We ran r²SCAN on an O atom (bonded to 2 Ga and 1 Zn; 3.34 Å from the defect) at an O vacancy (charge 0; the missing O was bonded to 2 In and 1 Ga; nearest metals Zn at 1.5 Å, Ga at 1.8 Å, In at 2.2 Å, In at 2.4 Å and In at 3.7 Å) in amorphous phase of In-Ga-Zn-O with 1:2:1 cation stoichiometry (remark: not checked against measurements; a learned potential made the glass; with the core hole its sign may differ) and found that its O 1s binding energy shift in the initial-state approximation, relative to the O mean in the pristine film is 0.39 eV and its initial-state ΔBE(O 1s) vs. the same atom without the defect is 0.16 eV. When H elimination from adsorbed Rh(hfac)(CO)2, Rh(hfac)(CO)2* → Rh(CF3C(O)CC(CF3)O)(CO)2* + H*, on Rh(111) at an B precoverage of 23.5 nm⁻² (1.57 nm² cell, hfac: hexafluoroacetylacetonate) is calculated with harmonic transition-state theory on RPBE//rev-vdW-DF2 (remark: the surface itself rearranges; the layer has a lower arrangement that the search missed; the barrier may be too high, as the path starts above the reactants' lowest state; the layer rearranges into a higher form than its reference, and a lower one may exist; the search may have missed a lower arrangement of the layer; only an estimate, as no saddle converged; may be too fast, as any rise to the separated fragments isn't counted), the log10 of the forward rate constant in s⁻¹ at 200 °C is -6.6, the log10 of the forward rate constant in s⁻¹ at 300 °C is -2.9 and the log10 of the forward rate constant in s⁻¹ at 400 °C is -0.3. We ran PBEsol on HSE06 geometries on an O vacancy with added Cl (charge +1; 0.1 Å into the amorphous SiO2 from the interface; nearest its centre are Cl at 0.0 Å, Hf at 2.5 Å and Zr at 2.5 Å) in a stack of o-phase Hf0.5Zr0.5O2(100) on an amorphous SiO2 layer (remark: atoms' shifts narrowly missed their lab check; one small model of the interface; the alloy is an ordered stand-in) and found that its defect-induced initial-state O 1s core-level shift for one atom 2.9 Å from the defect center is 0.14 eV, its defect-induced initial-state O 1s core-level shift for one atom 3.0 Å from the defect center is 0.31 eV, its defect-induced initial-state O 1s core-level shift for one atom 3.1 Å from the defect center is 0.15 eV, its defect-induced ΔEB(O 1s) (initial state, averaged over 2 atoms 3.2 Å from the defect center) is 0.23 eV, its defect-induced initial-state Si 2p core-level shift for one atom 3.3 Å from the defect center is 0.21 eV and its defect-induced initial-state O 1s core-level shift for one atom 3.3 Å from the defect center is 0.22 eV. When a free-standing (-111) film of 6 cation layers cut from monoclinic (P21/c) ZrO2 (bare, doped with 2 Ga for Zr and 1 O vacancy per 44 Å² cell, dopants in the middle layers) is calculated with one-shot HSE06 on r2SCAN+rVV10 orbitals and geometries (remark: not checked against measurements), the Ga incorporation energy per Ga (β-Ga2O3 in, monoclinic ZrO2 out) is 1.251 eV per Ga. When the O_C–S_C complex in diamond (C) (charge +1, spin 1/2, about Cs symmetry, nucleus: S with 3 C at 1.68 to 1.72 Å, part of the defect, 2.71 Å from the atom with the most spin) is calculated with PBEsol on HSE06 geometries, the ³³S quadrupolar coupling constant CQ is 40.7 MHz and the N↑ − N↓ in the atom's Voronoi cell is 0.027 electrons. When the reaction NH2* + aniline → NHPh* + NH3 (surface group's replacement) on β-Si3N4(0001) with 6.0 NH2 and 6.0 NH per nm² (1.50 nm² cell) is calculated with r2SCAN+rVV10, the ΔE_ZPE for the forward barrier from the adsorbed state is 0.02 eV, the ZPE(TS) − ZPE(separated reactants) is 0.03 eV, the zero-point vibrational energy (ZPVE) correction to the adsorption energy prior to reaction is 0.01 eV and the vibrational zero-point energy of the separated products relative to the separated reactants is -0.08 eV. When a substitutional Ge at the Ga dangling-bond site (three N neighbours) near the interface between Si3N4 and the polar faces of Al0.25Ga0.75N (in Al0.25Ga0.75N, 0.6 Å from the metal-polar Al0.25Ga0.75N(0001)/Si3N4 interface (no. 1)) is calculated with HISS (remark: one site in one model; a metastable level in HSE06; the carrier is trapped on other atoms nearby; the same calculation in HSE06 missed its lab check), the ε(0/-1) − E_VBM, Al0.25Ga0.75N is 4.55 eV. When an O atom (bonded to 2 Ga; 2.61 Å from the defect) at an O vacancy holding one H (charge +1; as H on metal; the missing O was bonded to 2 Ga and 1 Zn; nearest metals Ga at 1.7 Å, Ga at 2.2 Å, Zn at 2.7 Å, Ga at 2.9 Å and Ga at 3.5 Å) in amorphous In-Ga-Zn oxide (In:Ga:Zn = 1:4:1) is calculated with HSE06 on r2SCAN geometries (remark: such values missed their lab check; a learned potential made the glass; the sign means little, as η is near 1), the NQCC C_Q for ¹⁷O is 5.00 MHz. We ran r²SCAN on the Te_As–Va_As complex in CuAu-I ordered In0.5Ga0.5As [No. 115] (q = 0, mostly random alloy modeled by alternating In/Ga (001) layers) and found that its atoms-in-molecules (AIM) charge of one indium atom 1.1 Å from the defect's center is 0.43 e, its mean QTAIM charge q(As) of 2 atoms 2.9 Å from the centre of the defect is -0.68 e, its atoms-in-molecules (AIM) charge of one indium atom 2.9 Å from the defect's center is 0.48 e, its atoms-in-molecules (AIM) charge of one gallium atom 3.7 Å from the defect's center is 0.42 e, its atoms-in-molecules (AIM) charge of one gallium atom 3.8 Å from the defect's center is 0.58 e and its atoms-in-molecules (AIM) charge of one indium atom 4.0 Å from the defect's center is 0.70 e. When an isolated slab with 6 metal-atom layers built from bulk ferroelectric Pca21 HfO2 in the (010) orientation (polar along c, each face carrying 1 NH in place of 1 O per 26 Å²) is calculated with r2SCAN on r2SCAN+rVV10 geometries (remark: not checked against measurements; the bare film is only metastable), the E(products) − E(reactants) per O replaced by NH when the bare slab reacts with NH3 and liberates H2O is 1.107 eV. We ran HSE on F on O's site next to a vacancy of O in HfSiO4 [I41/amd] (charge 0, spin 1/2, about Cs symmetry, nucleus: F with 2 Hf at 2.06 to 2.27 Å and 1 Si at 2.35 Å, part of the defect, 2.35 Å from the atom with the most spin) (remark: this charge is never the stable one; in a test radical the isotropic part was over 25% off the all-electron value) and found that its ¹⁹F principal hyperfine coupling constant (smallest in magnitude) is 474 MHz, its intermediate-magnitude principal value of the ¹⁹F hyperfine tensor is 476 MHz, its principal fluorine-19 hyperfine coupling of greatest magnitude is 633 MHz and its core contribution to the ¹⁹F Fermi-contact hyperfine coupling is -25.3 MHz. We ran LAK on La replacing Hf in a stack of amorphous HfO2 and amorphous SiO2 between TiN(001) electrodes, O excess 1.7 nm⁻² (5.9 Å from the electrode's outer plane at interface 1 (with the amorphous HfO2), in the amorphous HfO2, at a site bonded to 7 O, 8.6×10¹³ per cm²) (remark: one site in one model; includes another atom's leaving its site) and found that its q at EF of the electrode is -1 e, its number of electrons donated to the metal gate by the defect, Bader partitioning is -0.41 and its lanthanum Bader charge is 2.19 e. We ran r²SCAN on the Al_Ge–F_O complex in rutile GeO2 [No. 136] (charge 0, atom: F with 1 Al at 1.94 Å, 2 Ge at 2.01 to 2.08 Å and 1 O at 2.40 Å, part of the defect) and found that its ground-state Bader charge of F is -0.82 e. We ran HSE on a Si_La center in hexagonal La2O3 (total spin moment of 1 μB in the 0 charge state and 0 μB in the -1 charge state, with a metastable structure in the -1 charge state) (remark: one charge is never the lowest (negative U); depends on the cell's size; such values missed their lab check) and found that its ΔE_rel at q = 0, initial geometry q = -1 is 0.75 eV, its electron–phonon coupling strength (Huang–Rhys factor) in charge state 0, from the geometry of charge state -1 is 23, its effective phonon energy ħΩ in charge state 0, along the 0/-1 configuration coordinate is 24 meV and its effective phonon energy ħΩ in charge state -1, along the 0/-1 configuration coordinate is 23 meV. When a C atom (bonded to 2 H, N and C; one of 4 alike) of intact adsorbed Zr(NEtMe)4 on hydroxylated monoclinic ZrO2(-111), with 4.5 bridging OH per nm² (coverage 0.75 per nm²) is calculated with HSE06 ΔSCF on r2SCAN+rVV10 geometries (remark: its lab check passed, but had no case like this; a bond of the surface opens), the EB(C 1s) (adsorbate-free surface E_vac = 0, calibrated to one experimental line) is 289.91 eV. When a Ga atom (bonded to 4 O; 3.47 Å from the defect) at an O vacancy holding one H (charge +1; as H on metal; the missing O was bonded to 2 Ga and 1 Zn; nearest metals Ga at 1.7 Å, Zn at 2.1 Å, Ga at 2.4 Å, Zn at 3.5 Å and Zn at 3.6 Å) in amorphous phase of In-Ga-Zn-O with 1:1:2 cation stoichiometry is calculated with r²SCAN (remark: such values missed their lab check; a learned potential made the glass), the nuclear quadrupole coupling constant C_Q of ⁷¹Ga is 12.7 MHz and the EFG asymmetry parameter η is 0.79.